Computed values

PET-OMat-S (machine-learned potential) predicts that AlNiF6 [R-3] (remark: doubtful: the cell is unstable against strain in DFT) has an incompressibility of 50 GPa.